Computed values

With LDA on r2SCAN+rVV10 geometries, we obtain for a substrate-free ZrO2 film 8 cation layers thick, cut parallel to the (201) plane of the antipolar Pbca crystal (indexed on a 10.1 × 5.3 × 5.1 Å cell, with 6 H2O taken up on each face per 75 Å² cell) (remark: the same calculation in r2SCAN+rVV10 missed its lab check) a surface formation energy (mean of both faces, relative to the crystal and free H2O at 0 K) of -0.45 J/m² and a [E(slab + n H2O) − E(bare slab) − n E(H2O)]/n of -1.669 eV.
Calculations on In on Bi's site in rhombohedral Bi2Se3 (R-3m) (with the pure elements as reservoirs) with HSE (remark: not checked against measurements) yield a ΔH_f (E_F = E_VBM + E_g/2) of -0.47 eV, a most stable charge state with the Fermi level at midgap of 0.00 e and a ΔE_f(q = 0) with the Fermi energy at the VBM of -0.47 eV.
Calculations on the band of the Mo-S stretch of S bonded to Ge and Mo (one mode per cell) at the reacting site after the step S-H* + MoO2Cl2 → S-MoO2Cl* + HCl on Ge(100)-(2×1), with one SH and one H on each dimer, and every SH on the same side of the row (1.3 nm² cell) with GGA-PBEsol (remark: not checked against measurements; the product may have lower forms) yield an IR intensity per cell with the field normal to the surface of 0.2 km/mol.
Calculations on a Ga atom (bonded to 4 O; 2.70 Å from the defect) at an O vacancy holding one H (charge -1; as H on metal; the missing O was bonded to 3 Ga; nearest metals Ga at 1.9 Å, Ga at 2.1 Å, Ga at 2.4 Å, Ga at 2.7 Å and Ga at 3.4 Å) in In-Ga-O in the amorphous phase (In:Ga at. ratio 1:2) with LAK on r2SCAN geometries (remark: such values missed their lab check; a learned potential made the glass; it may ionize in a larger cell; metals trap two of the electrons, and in HSE06 such forms are almost never as stable as charge +1) yield a ⁷¹Ga quadrupolar coupling constant C_Q of -22.0 MHz.
With r2SCAN+rVV10, we obtain for a free-standing (001) film of 6 cation layers cut from polar orthorhombic (Pca21) ZrO2 (polar axis c, 1×2 cell, with 2 × (OH⁻ added on the positive face and H⁺ added on the negative face), doped with 1 Ta for Zr and 1 N for O per 53 Å² cell, dopants in the outermost cation layer at the polarization's negative face) (remark: not checked against measurements) an avg. effective CN of Ta of 4.1, a mean Ta bond distance of 1.898 Å, an average Bader effective charge of Ta of 2.81 e, a mean number of cations bound to NH2 of 2, a mean bond length of NH2 of 2.34 Å and a mean Bader charge of NH2 of -0.64 e.
With rev-vdW-DF2, we obtain for Mo((CH3)3CN)2(N(CH3)2)2 adsorbed on Si-terminated tetragonal MoSi2(112) precovered with 3.6 I per nm² (1.65 nm² cell) (remark: this method missed its lab check on clean surfaces) a chemisorption or physisorption energy (negative if bound) of -2.63 eV.
With GGA-PBEsol, we obtain for a single-layer NbOI2 sheet with the NbOI2-type lattice (at +4% strain along the metal-oxygen chain axis with the other axis held, in a form with the cell's two metals shifted opposite ways, on the polar form's lattice) (remark: not checked against measurements) an energy referenced to the polar configuration of 13.09 meV per 8-atom cell.
With LAK on r2SCAN geometries, we obtain for an O atom (bonded to 3 In and 1 Zn; 3.08 Å from the defect) at interstitial H (charge -1; as a hydroxyl; nearest metals Zn at 2.3 Å, In at 2.5 Å, Zn at 2.5 Å, Zn at 2.7 Å and In at 3.0 Å) in In-Zn-O in the amorphous phase (In:Zn at. ratio 1:1) (remark: such values missed their lab check; a learned potential made the glass; it may ionize in a larger cell; metals trap two of the electrons, and in HSE06 such forms are almost never as stable as charge +1; includes a lasting rearrangement of the glass) a C_Q(¹⁷O) of 1.22 MHz.
Calculations on an O atom (bonded to 2 In and 2 Ga; 3.33 Å from the defect) at an O vacancy with one H 6.0 Å away (charge -1; as H on metal; the missing O was bonded to 1 In and 2 Ga; the metals nearest to the vacant site are In at 2.0 Å, Zn at 2.3 Å, Ga at 2.5 Å, Ga at 3.0 Å and In at 3.1 Å) in amorphous In-Ga-Zn oxide (In:Ga:Zn = 2:3:1) with r²SCAN (remark: not checked against measurements; a learned potential made the glass; it may ionize in a larger cell; metals trap two of the electrons, and in HSE06 such forms are almost never as stable as charge +1; without the cell's charged background, about 0.2 eV higher per unit of positive charge; with the core hole its sign may differ) yield an O 1s binding energy shift without final-state effects, relative to the O average in the defect-free film of -0.11 eV and an O 1s binding energy shift without final-state effects, relative to the same atom in the absence of the defect of -0.06 eV.
Calculations on the aqueous oxidation of the Si-H bond of Si(SiH3)(OH)2-H (a cluster model of silicon) by H2O2 with F⁻ (3 further explicit waters, etchant at 1 mol/L, its parts already together, multistep oxidation) with ωB97M-V/SMD//B3LYP-D4 (remark: this method missed its lab check) yield a ΔG of the reactant complex vs. separated reactants (25 °C) of 5.1 kJ mol⁻¹, a Gibbs energy change at 25 °C on going from the separated reactants to transition state 1 (Si-O formation accompanied by 2 H transfers) of 87.0 kJ mol⁻¹, a free energy of the adduct intermediate relative to the isolated reactants at 25 °C of 37.6 kJ mol⁻¹ and a Gibbs free energy of the product complex relative to the separated reactants at 25 °C of -437.6 kJ mol⁻¹.
With r²SCAN, we obtain for an O atom (bonded to 2 In and 2 Zn at 1.92 to 2.23 Å) in amorphous In-Zn oxide (In:Zn = 2:1) (defect-free, quenched sample 7) (remark: such values missed their lab check; a learned potential made the glass) a C_Q(¹⁷O) of 1.98 MHz and an asymmetry η_Q of the quadrupole coupling tensor of 0.66.
Calculations on an ordered monolayer of the carboxylic acid C5H10O2 (R-COOH → RCOO* + ½ H2, R = butyl) on bare Pt(111) (4.28 molecules per nm², 2 per cell) with BEEF-vdW on rev-vdW-DF2 geometries (remark: not checked against measurements) yield a SAM formation energy per molecule vs the unfunctionalized surface and gas-phase precursor (negative if exothermic) of -0.21 eV and a bare-surface work function Φ_0 of 5.92 eV.
Calculations on an O atom (neighbours Zn at 1.94 Å (which has 4 O), Zn at 1.95 Å (4 O), Zn at 1.96 Å (4 O), Zn at 2.10 Å (5 O)) in amorphous Ga-Zn oxide (Ga:Zn = 1:2) (defect-free, quenched sample 3, 1 eV broadening, energy scale calibrated to ZnO's measured peak) with LAK with a full core hole on r2SCAN geometries (remark: such values missed their lab check; a learned potential made the glass) yield an O K-edge onset energy (σ = 0.25 Mb) of 531.96 eV, an O K-edge XAS centroid (528–548 eV) of 538.50 eV, a photon energy of the 1st of 2 absorption maxima at the oxygen K edge of 536.8 eV and an O K-edge photoabsorption peak location (no. 2 of 2) of 545.9 eV.
With HISS, we obtain for Ga on Zn's site next to a vacancy of O in wurtzite ZnO (P63mc) (net spin 0 μB at charge +3 and 1 μB at charge +2, in a metastable form at charge +2) (remark: one charge is never the lowest (negative U); the pair isn't bound at some charges; this method missed its lab check) a transition level ε(3+/2+) measured from the VBM of 2.46 eV and a transition level ε(3+/2+) measured down from the CBM of 1.00 eV.
With HSE06 (partly with r2SCAN force constants) + T-matrix and Boltzmann transport, we obtain for F on P's site in zinc-blende BP (F-43m) (charge -1, 1 unpaired electron, F relaxed off the site, no free-carrier scattering) (remark: the same calculation in r2SCAN missed its lab check on dopants that give free carriers; leaves out scattering by the defect's spin or reorientation; from a small supercell, whose images affect the defect strongly) a k_L (300 K, defect conc. 1e17 cm⁻³) of 531 W/m·K, a κ_L at 300 K with 1 × 10¹⁸ defects/cm³ of 501 W/m·K, a lattice heat conductivity for 1 × 10¹⁹ defects per cubic centimeter at 300 K of 366 W/m·K, a lattice thermal conductivity at 300 K for a defect concentration of 1 × 10²⁰ cm⁻³ of 162 W/m·K and a κ_L at 300 K with 1 × 10²¹ defects/cm³ of 55.4 W/m·K.
With harmonic transition-state theory on RPBE//rev-vdW-DF2, we obtain for SiH3CH3* dissociation into SiH2CH3* and H* on Si-terminated Mo3Si(110) with 8.9 preadsorbed Cl atoms per nm² (1.35 nm² cell) (remark: the layer rearranges into a higher form than its reference, and a lower one may exist; only an estimate, as no saddle converged) a log10(k_f/s⁻¹) at 200 °C of -10.9, a log10(k_f/s⁻¹) at 300 °C of -7.2, a log10(k_f/s⁻¹) at 400 °C of -4.6, a 300 °C reverse rate constant per site at unit coverages, log10(k/s⁻¹) of 9.5 and a log10 of the unblocked reaction probability per gas-surface encounter at 300 °C (no blocking by the layer) of -22.7.
With PBEsol ΔSCF on r2SCAN+rVV10 geometries, we obtain for a B atom (bonded to 3 Cl, and to N of the surface) of intact adsorbed BCl3 on distorted form of the adsorbate-free c-TaN(100) surface (coverage 0.65 per nm²) (remark: not checked against measurements; the thin slab distorts; the surface is metastable, as it has a lower form; the slab is probably too thin, so it may be 0.4 eV off; a bond of the surface opens) an E_B(B 1s) + Φ(adsorbate-free surface) − E_B(B 1s of B bonded to 3 Cl in gas-phase BCl3) of -3.50 eV.
With PBE0-D3(BJ)/SMD//B3LYP-D4, we obtain for the cleavage of the W–O bond by aqueous HF2⁻ in the WO2(OH)-OWO2OH cluster model of WO3 (3 further explicit waters, etchant at 1 mol/L, an alternative to the lowest path found, a path on which the metal first binds the new group) (remark: this method missed its lab check; the metal has fewer neighbors than in many solids, so may react far more easily than its film; the metal may hold too few waters; ωB97M-V's barriers on metals are below measured ones; forms with a further bridge, which can be much lower, were left out) a free energy of activation ΔG_act (25 °C, max. rise from reactants or any prior minimum) of 52.4 kJ mol⁻¹.
With HSE06 ΔSCF on r2SCAN geometries, we obtain for an In atom (with a share of the trapped electrons; neighbours O at 2.10, 2.16 and 2.22 Å; nearest metal In at 2.90 Å; 1.87 Å from the defect) at an O vacancy (charge 0; the missing O was bonded to 3 In; nearest metals In at 1.9 Å, In at 1.9 Å, In at 2.5 Å, In at 3.0 Å and Ga at 3.4 Å) in amorphous multicomponent oxide with In, Ga and Zn cations in a mole ratio of 3:2:1 (remark: not checked against measurements; a learned potential made the glass) a ΔE_B(In 3d) with respect to the pristine-film In average of -0.12 eV.
Calculations on an Al vacancy near the interface of Al2O3 on Al0.25Ga0.75N(0001) (0.8 Å into the Al0.25Ga0.75N from interface 1, the Ga face, (0001), of Al0.25Ga0.75N against Al2O3, at a site bonded to 3 N + 1 O) with HISS (remark: one site in one model; the defect moves or rebonds away from this site; includes a wider rearrangement of the stack; not converged with the cell's size; the same calculation in HSE06 missed its lab check) yield a (+4/+3) charge transition level above the VBM of Al0.25Ga0.75N of 0.84 eV and a (+3/+2) charge transition level above the VBM of Al0.25Ga0.75N of 1.64 eV.
With r2SCAN+rVV10//rev-vdW-DF2, we obtain for RuH2(PF3)/RuAl(110) with mixed Al/Ru termination (remark: the same calculation in rev-vdW-DF2 missed its lab check; a ligand is bound by another atom than usual; some starts fell apart, so it may be short-lived; the slab's lower magnetic state isn't used) a formation energy ΔE_f with respect to solid ruthenium and gaseous HF, PH3 and H2 of -3.12 eV.
With PBE0-D3(BJ)//ωB97X-D3(BJ), we obtain for the gas-phase insertion pathway from RhCl3 + GeH2 to Rh(GeH2Cl)Cl2 (remark: the same calculation in ωB97M-V missed its lab check on activation energies; a ground state's spin is unsure) a ΔH_TS (298 K, singlet, step 2 of 2, vs. separated reactants) of -324.0 kJ mol⁻¹.
With PBEsol on HSE06 geometries, we obtain for substitutional Au next to the vanadium interstitial in diamond cubic Si (Fd-3m) (charge +2, spin 1, about C2v symmetry, nucleus: Si with 4 Si at 2.35 to 2.41 Å and 1 V at 2.75 Å, 2.75 Å from the atom with the most spin) a Voronoi spin population of the atom of 0.075 electrons.
Calculations on an I atom (in I2Si; bonded to Si; one of 2 alike) of the adsorbed product of the step O-H* + O-SiI3* → (O)2SiI2* + HI (earlier: SiI4 binds at O-H and loses I as HI) on amorphous SiO2 with 4.1 OH per nm² (coverage 0.69 per nm²) with HSE06 ΔSCF on r2SCAN+rVV10 geometries (remark: its lab check passed, but had no case like this; one small patch, and a learned potential made the glass; the surface is metastable, as it has a lower form; the product may have lower forms) yield an I 3d5/2 BE (vs. E_vac of the adsorbate-free surface, one-point calibration to experiment) of 626.27 eV.
Calculations on a Zn atom (with a share of the trapped electrons; neighbours O at 1.94, 2.02 and 2.11 Å; nearest metal Ga at 2.58 Å; 1.56 Å from the defect) at an O vacancy with one H 2.3 Å away (charge -1; as H on metal; the missing O was bonded to 1 In and 2 Ga; the metals nearest to the vacant site are Ga at 1.5 Å, Zn at 1.6 Å, Zn at 2.3 Å, Ga at 2.5 Å and Ga at 3.0 Å) in amorphous InGaZnO4 with LAK ΔSCF on r2SCAN geometries (remark: not checked against measurements; a learned potential made the glass; metals trap two of the electrons, and in HSE06 such forms are almost never as stable as charge +1; without the cell's charged background, about 0.2 eV higher per unit of positive charge) yield a ΔE_B(Zn 2p) with respect to the pristine-film Zn average of -0.20 eV.
With G0W0@ωB97X-D3(BJ)//ωB97X-D3(BJ), we obtain for gaseous BMe2(OAc) (name: (acetato)dimethylborane) an ionisation energy of occupied level 7, counted from the highest, degenerate levels grouped of 14.2 eV, an ionisation energy of occupied level 8, counted from the highest, degenerate levels grouped of 15.1 eV, an ionisation energy of occupied level 9, counted from the highest, degenerate levels grouped of 15.2 eV, an ionisation energy of occupied level 10, counted from the highest, degenerate levels grouped of 17.0 eV, an ionisation energy of occupied level 11, counted from the highest, degenerate levels grouped of 17.6 eV and an ionisation energy of occupied level 12, counted from the highest, degenerate levels grouped of 17.6 eV.
Calculations on Si-site Mg next to the F interstitial in 4H-SiC (on the hexagonal site of Si, net spin 1 μB at charge -2 and 0 μB at charge -3) with DD-r2SCAN (remark: one charge is never the lowest (negative U); the pair isn't bound at some charges; such barriers missed their lab check, and real ones can be far lower) yield a ΔE_b for electron capture, q = -2 (classical, from potential energy curves along the configuration coordinate) of 0.06 eV, a Marcus barrier for electron capture in charge state -2 of 0.10 eV and a Marcus activation energy for hole capture by the defect in charge state -3 of 0.94 eV.
With HSE06 ΔSCF on r2SCAN+rVV10 geometries, we obtain for a surface N atom (bonded to 2 Al, and to Mo of the adsorbate; 0.2 Å above the adsorbate-free surface's top heavy atom) beside reacted MoF6 (split into F4Mo (on Al and N) and 2 × F (on Al)) on AlN(10-10) (clean surface) (coverage 1.08 per nm²) (remark: its lab check passed, but had no case like this; other products may be lower; less sure, as electrons probably drifted into a level that the hole pulls down) a N 1s BE (vs. E_vac of the adsorbate-free surface, one-point calibration to experiment) of 403.25 eV and a N 1s BE shift from the substrate signal of 2.13 eV.
Calculations on antipolar o-Hf0.5Zr0.5O2 (Pbca) with 6.25% Al cation substitution compensated by 1.56% vacancies on the O sublattice (clamped to the polar phase's (001) plane at +1% biaxial strain, in its own lowest orientation, one quasi-random Hf15Zr15Al2O63 cell) with r2SCAN+rVV10 yield a volume per cation of 33.26 Å^3 and a σ_∥ (mean in-plane stress, tensile positive) of 3.7 GPa.
With r²SCAN, we obtain for wurtzite Zn0.67Mg0.33O with Na on 8.33% of the cation sites and compensating vacancies on 4.17% of the O sites (stress-free, one quasi-random Zn28Mg16Na4O46 cell) (remark: not checked against measurements) a low-frequency dielectric constant for E ⊥ c, clamped cell of 7.32 and a static k value along c at fixed strain of 8.25.
With rev-vdW-DF2, we obtain for the reaction PtCl2(CO)2* → PtCl2(CO)* + CO* on Si-terminated PtSi(011) (axes b < a < c) precovered with 3.8 CH3 per nm² (1.58 nm² cell) (remark: this method missed its lab check on clean surfaces' barriers; only an estimate, as no saddle converged; the clean surface's value is doubtful; further bonds break past the saddle) a difference in gas-referenced transition-state energy between the covered and clean surfaces (covered − clean) of 0.09 eV.
Calculations on gaseous GeCl2(NEt2) (name: dichloro(diethylamido)germanium) with binary-encounter-Bethe (BEB) theory on G0W0 levels//ωB97X-D3(BJ) (remark: not checked against measurements) yield a peak position of the electron-impact ionization cross section of 70 eV.